DFT-PBEsol gives rhombohedral Hf₄C₃N in R3̄m (+2.4% biaxial (112̄0) strain at constant perpendicular cell length) (remark: doubtful) an energy relative to the unstrained cell of 26.29 meV/atom. CHGNet 0.3.0 (machine-learned potential) gives tetragonal SnSrLi₂S₄ in I4̄2m (uniaxial strain ε = +1.2% along [100]) an energy relative to the unstrained cell of 0.338 meV/atom and a uniaxial stress, positive in tension of 0.385 GPa. DFT-PBEsol predicts that orthorhombic Ni₅Co₄Fe₂Mn in Pmmm (uniaxial strain ε = +3.6% along [001]) (remark: doubtful) has an energy relative to the unstrained cell of 6.748 meV/atom. PET-OMat-S (machine-learned potential) predicts that orthorhombic CoBaSO in Cmcm (-2% (100) biaxial strain) has an energy relative to the unstrained cell of 5.970 meV/atom and a mean in-plane stress, positive in tension of -2.394 GPa. PET-MAD-S 1.6 (machine-learned potential) predicts that cubic Cu₂O (cuprous oxide) in Pn3̄m (uniaxial strain ε = -1.5% along [111]) has an energy relative to the unstrained cell of 0.140 meV/atom and a uniaxial stress, positive in tension of -0.278 GPa. MACE-MPA-0 (machine-learned potential) gives monoclinic Ge₂BiSb₃Te₈ in Cm (uniaxial strain ε = -2.4% along [100]) an energy relative to the unstrained cell of 2.130 meV/atom and a uniaxial stress, positive in tension of -0.839 GPa. MACE-MPA-0 (machine-learned potential) predicts that CaCu2O2 in I41/amd (+1.6% uniaxial strain along [110], other dimensions held) has an energy relative to the unstrained cell of 1.007 meV/atom and a uniaxial stress, positive in tension of 1.465 GPa. SevenNet-l3i5 (machine-learned potential) predicts that rhombohedral AlGa₆P₃As₄ in R3m (-1% (0001) biaxial strain) has an energy relative to the unstrained cell of 1.972 meV/atom and a mean in-plane stress, positive in tension of -1.428 GPa. PET-OMat-S (machine-learned potential) predicts that rhombohedral Ni₃PtSi₄ in R3 (-4.5% (0001) biaxial strain) has an energy relative to the unstrained cell of 27.64 meV/atom and a mean in-plane stress, positive in tension of -7.578 GPa. DFT (LDA) predicts that monoclinic Hg₂OI in C2/c (uniaxial strain ε = -0.8% along [100]) has an energy relative to the unstrained cell of 0.303 meV/atom and a uniaxial stress, positive in tension of -0.465 GPa. rev-vdW-DF2 gives hexagonal MoTiTe₄ in P6̄m2 (+3% biaxial (0001) strain at constant perpendicular cell length) (remark: doubtful) an energy relative to the unstrained cell of 18.08 meV/atom. DFT (r2SCAN) gives rocksalt calcium telluride in Fm3̄m (uniaxial strain ε = +1% along [001]) an energy relative to the unstrained cell of 0.800 meV/atom and a uniaxial stress, positive in tension of 0.812 GPa. PET-OMat-S+D3(BJ) (machine-learned potential) predicts that monoclinic AlScCu₂O₄ in C2/m (uniaxial strain ε = -0.5% along [010]) has an energy relative to the unstrained cell of 0.178 meV/atom and a uniaxial stress, positive in tension of -1.017 GPa. DFT-PBE gives rhombohedral AlScGaInO₆ in R3 (+3% axial strain along [0001] at fixed cross-section) an energy relative to the unstrained cell of 7.724 meV/atom and a uniaxial stress, positive in tension of 7.863 GPa. CHGNet 0.3.0 (machine-learned potential) predicts that SrLaFeTiO6 in F-43m (+0.75% uniaxial strain along [111]) has an energy relative to the unstrained cell of -1.922 meV/atom and a uniaxial stress, positive in tension of 0.590 GPa. MACE-MPA-0 (machine-learned potential) gives tetragonal CuO (cupric oxide) in P4₂/mmc (-1.5% (001) biaxial strain) an energy relative to the unstrained cell of 2.743 meV/atom and a mean in-plane stress, positive in tension of -2.653 GPa. DFT-PBEsol predicts that half-Heusler titanium cobalt antimonide (-3% (111) biaxial strain) has an energy relative to the unstrained cell of 26.71 meV/atom and a mean in-plane stress, positive in tension of -8.766 GPa. PW91 predicts that wurtzite cadmium selenide in P6₃mc (+1.6% (0001) biaxial strain) has an energy relative to the unstrained cell of 3.499 meV/atom and a mean in-plane stress, positive in tension of 1.182 GPa. MACE-MPA-0 (machine-learned potential) predicts that SiO2 in P6222 (-1% biaxial strain in the (10-10) plane) has an energy relative to the unstrained cell of 1.883 meV/atom and a mean in-plane stress, positive in tension of -2.159 GPa. MACE-MPA-0 (machine-learned potential) gives a two-dimensional (2D) nanosheet of MoO₂Br₂ (molybdenum dibromide dioxide) (under an in-plane biaxial strain of +0.5%) an energy relative to the unstrained cell of 0.513 meV/atom and a mean in-plane stress, positive in tension of 0.519 N/m. DFT (r2SCAN) gives rhombohedral TlBiS₂ (thallium bismuth sulfide) in R3̄m (+1.5% (0001) biaxial strain) an energy relative to the unstrained cell of 2.695 meV/atom and a mean in-plane stress, positive in tension of 1.122 GPa. DFT (r2SCAN) gives NbWMoSi6 in Fmm2 (+2.4% biaxial strain in the (001) plane) (remark: doubtful) an energy relative to the unstrained cell of 24.97 meV/atom. MACE-MPA-0 (machine-learned potential) gives rhombohedral Al₂GaInO₆ in R3 (-3.6% (0001) biaxial strain) an energy relative to the unstrained cell of 39.20 meV/atom and a mean in-plane stress, positive in tension of -18.45 GPa. DFT-PBEsol predicts that rhombohedral InScY₆N₈ in R3̄m (-1% (101̄0) biaxial strain) has an energy relative to the unstrained cell of 3.430 meV/atom and a mean in-plane stress, positive in tension of -3.922 GPa. GFN1-xTB (tight binding) predicts that cubic SiGe₇ in P4̄3m (+2% biaxial (110) strain at constant perpendicular cell length) has an energy relative to the unstrained cell of 8.946 meV/atom and a mean in-plane stress, positive in tension of 2.829 GPa. PBE+D3(BJ) gives monoclinic HfSSe in P2/m (+2.25% (100) biaxial strain) an energy relative to the unstrained cell of 9.695 meV/atom and a mean in-plane stress, positive in tension of 3.187 GPa. SevenNet-0 (machine-learned potential) predicts that monoclinic Zr₂HfN₃ in P2/m (+1.5% (001) biaxial strain) has an energy relative to the unstrained cell of 5.453 meV/atom and a mean in-plane stress, positive in tension of 4.784 GPa. PET-MAD-S 1.6 (machine-learned potential) gives monoclinic WMoB₈ in C2/m (uniaxial strain ε = +2.4% along [001]) an energy relative to the unstrained cell of 10.60 meV/atom and a uniaxial stress, positive in tension of 15.77 GPa. DFT-PBEsol predicts that orthorhombic MoW₂NbSi₈ in Cmmm (+1.5% (100) biaxial strain) has an energy relative to the unstrained cell of 9.944 meV/atom and a mean in-plane stress, positive in tension of 7.730 GPa. DFT-PBEsol predicts that orthorhombic Ti₂GaTlS₆ in Pmm2 (uniaxial strain ε = -1.5% along [100]) has an energy relative to the unstrained cell of 0.809 meV/atom and a uniaxial stress, positive in tension of -1.065 GPa. MACE-MPA-0 (machine-learned potential) predicts that Hf5NbC6 in C2/m (-1% biaxial strain in the (001) plane) has an energy relative to the unstrained cell of 4.843 meV/atom and a mean in-plane stress, positive in tension of -6.355 GPa. SevenNet-l3i5 (machine-learned potential) gives orthorhombic NiPtCoFe in Pmmm (strained +3% in shear between [010] and [100]) an energy relative to the unstrained cell of 4.011 meV/atom and a shear stress of 3.494 GPa.